DFT results

compound, method, remark, reaction barrier measured from the adsorbed reactant [eV]
Ru(C2H5)(CO)2* fragmentation step giving Ru(CO)2* + C2H5* on an Ru(0001) slab, RPBE//rev-vdW-DF2, -, 0.99
reaction MoCp(CO)(NO)* → MoCp(NO)* + CO* on Mo(110), r2SCAN+rVV10//rev-vdW-DF2, the same calculation in rev-vdW-DF2 missed its lab check, 1.02